Calculated properties

formula; system; functional; result
exchange reaction BBr2CH3(g) + Al(CH3)3(g) → BBr(CH3)2(g) + Al(CH3)2Br(g); -; ωB97X-D3(BJ); "new B–C bond length in the first product 1.56 Å; B-C Mayer BO (bond formed, product 1) 1.21; Hirshfeld atomic charge of boron in product 1 0.18 e; newly formed Al–Br bond distance in product 2 2.27 Å; Mayer bond order (MBO) of the newly formed Al–Br bond in the second product 1.12; Hirshfeld atomic charge of Al in the second reaction product 0.55 e"
encounter complex for gas-phase conversion of InH2(CH3) and BH3 into InH3 and BH2CH3 by ligand exchange; spin multiplicity 1; ωB97X-D3(BJ); "distance between the B and C atoms that become bonded in the reaction 3.71 Å; Mayer bond order of the new B–C bond made by the reaction 0.00"
the transition state of the gas-phase protolysis B(CH3)3 + HI → BI(CH3)2 + CH4; singlet path; ωB97X-D3(BJ); "d(B–C) of the breaking bond 1.72 Å; MBO(B–C) for the breaking bond 0.83; d(H–I) of the breaking bond 1.86 Å; MBO(H–I) for the breaking bond 0.49; length of the forming B–I bond 2.60 Å; MBO(B···I) for the bond being formed 0.50"